Task: estimate the r2SCAN result for Ba2InVO6 in Fm-3m.
Answer: E_form -2.7 eV/atom